Calculated properties

| Formula | System | Functional | Remark | Result |
|---|---|---|---|---|
| α-quartz SiO2(10-10) with 7.6 vicinal silanols per nm² | etch step (*O)3Si(OH) + HF(g) + NH3(g) → (*O)3SiF + H2O(g) + NH3(g) (HF replacing OH, with NH3 as the proton's relay), 1.31 nm² cell | r2SCAN+rVV10 | - | dipole moment change Δμz per cell (z pointing out of the surface, after minus before the step, any volatile product removed) 0.00 e Å |
| Al(CH3)2* on Al/Ir-terminated IrAl(110) precovered with 2.9 PF3/nm² | 1.02 nm² cell | rev-vdW-DF2 | a bond is so stretched that an adsorbate may be little more than its pieces | shortest Al-Ir distance (adsorbate Al, surface Ir) 2.39 Å; minimum Al-Al bond length between adsorbate and surface 2.97 Å; shortest C-Ir distance (adsorbate C, surface Ir) 2.23 Å; C-H bond length of the adsorbed species 1.10 Å; Al-C bond length of the adsorbed species 1.95 Å |
| a-InGaZnO (In:Ga:Zn = 1:4:1) | O atom (bonded to 1 In, 2 Ga and 1 Zn; 3.37 Å from the defect) at interstitial H (charge -1; as a hydroxyl; nearest metals Ga at 2.4 Å, In at 2.7 Å, Ga at 3.0 Å, Ga at 3.3 Å and Ga at 3.4 Å) | HSE06 on r2SCAN geometries | such values missed their lab check; a learned potential made the glass; metals trap two of the electrons, and in HSE06 such forms are almost never as stable as charge +1; includes a lasting rearrangement of the glass; the sign means little, as η is near 1 | ¹⁷O QCC (C_Q) 2.17 MHz |
| 3C-CSi | N_C-H_i associate, 3C polytype, charge 0, C2v symmetry, local vibrational mode: the highest of 4 | DFT-r2SCAN | - | fraction of the mode's kinetic energy localized on the defect's H atom 0.96; angle between ⟨110⟩ and the displacement of the defect H atom 0 degrees |
| amorphous HfO2 film on amorphous InGa3Zn2O8 | O atom (bonded to 2 Ga at 1.96 to 1.99 Å, 1 In at 2.07 Å and 1 Zn at 2.15 Å; 4.0 Å from the defect's centre; 2.6 Å into the amorphous InGa3Zn2O8 from the interface) at an O vacancy with 2 N in place of 2 O beside it (charge 0; 0.2 Å into the amorphous InGa3Zn2O8 from the interface) in a stack | DFT-HSE06 | one small model of the interface; includes a wider rearrangement of the stack; atoms move off their sites | IAO atomic charge of oxygen in the electronic ground state -0.86 e |
| clean m-HfO2(001) | surface Hf atom (bonded to 5 O, and to O of the adsorbate; 0.9 Å below the adsorbate-free surface's top heavy atom) beside intact adsorbed hexafluoroacetylacetone (enol), coverage 0.95 per nm² | r2SCAN ΔSCF on r2SCAN+rVV10 geometries | its lab check passed, but had no case like this; the surface is metastable, as it has a lower form; at best metastable, as a reacted form is lower; a bond of the surface opens; less sure for a transition metal in a compound | Hf 4f7/2 binding energy shift relative to the substrate peak 0.14 eV; initial-state component of the Hf 4f7/2 binding energy shift with respect to the substrate line 0.02 eV; ΔBE_final(Hf 4f7/2) vs. substrate peak 0.12 eV |
| migration of the O atom deeper into Rh at its (111) surface | the most weakly bound atom of an adsorbed layer of 5.3 O atoms/nm² (3 per cell), with the others left on the surface, from its most stable site up to 2.15 Å deep to that 2.15 to 4.3 Å deep | BEEF-vdW on rescaled rev-vdW-DF2 geometries | not checked against measurements; not the effective barrier, as the route passes a lower minimum that would trap the atom | transition-state energy relative to the initial state, excluding zero-point energy 2.28 eV |
| elementary step cyclo[C(CH2CH3)CH2CH2CH2CH2]* → cyclo[C(CH2CH3)CH2CH2CH2CH]* + H* on the Al/Ru-terminated RuAl(110) surface | - | rev-vdW-DF2 | this method missed its lab check | transition-state energy relative to the adsorbed reactant 0.01 eV |
| wurtzite GaN | Ir_Ga, in its lowest form at each charge | DD-r2SCAN | not checked against measurements | (+2/+1) CTL above the VBM 1.53 eV; pressure coefficient of the energy separation from the VBM up to the (+2/+1) level -5 meV/GPa; pressure coefficient of the depth of the (+2/+1) charge transition level below the conduction band edge 43 meV/GPa |
| a-InGaZnO4 (low density, 5.24 g/cc) | O atom (bonded to 1 In and 2 Ga; 2.44 Å from the defect) at an O vacancy (charge +2; the missing O was bonded to 1 In, 1 Ga and 1 Zn; nearest metals Zn at 1.8 Å, In at 2.3 Å, Ga at 2.5 Å, Ga at 3.5 Å and In at 4.0 Å) | DFT-r2SCAN | such values missed their lab check; a learned potential made the glass; includes a lasting rearrangement of the glass | ¹⁷O QCC (C_Q) 6.38 MHz; ηQ 0.34 |
| Ru(0001) with a quarter monolayer of atomic oxygen adsorbed at hcp hollows in a (2×2) arrangement | O atom (bonded to S) of intact adsorbed SO2, coverage 0.99 per nm² | r2SCAN ΔSCF on r2SCAN+rVV10 geometries | - | O 1s binding energy (referenced to the Fermi level, calibrated to one measured line) 530.03 eV |
| gaseous AlH(NHMe) | name: hydrido(methylamido)aluminium | binary-encounter-Bethe (BEB) theory on G0W0 levels//ωB97X-D3(BJ) | not checked against measurements | electron-impact ionization rate constant (Maxwellian EEDF, Te = 2 eV) 6.1e-16 m³/s; electron-impact ionization rate constant (Maxwellian EEDF, Te = 3 eV) 3.7e-15 m³/s; electron-impact ionization rate constant (Maxwellian EEDF, Te = 5 eV) 1.9e-14 m³/s; electron-impact ionization rate constant (Maxwellian EEDF, Te = 10 eV) 8.1e-14 m³/s |